{"compound": "pristine aluminum (111) substrate", "system": "surface Al atom (bonded to 5 Al, and to O and N of the adsorbate; 0.4 Å above the adsorbate-free surface's top heavy atom) beside intact adsorbed N2O, 0.91 nm⁻² coverage", "method": "r2SCAN+rVV10", "remark": "at best metastable, as a reacted form is lower", "shortest Al–Al bond [angstrom]": 2.74, "d_max(Al–Al) [angstrom]": 3.00, "surface–adsorbate Al–O bond length [angstrom]": 1.91, "surface–adsorbate Al–N bond length [angstrom]": 2.02}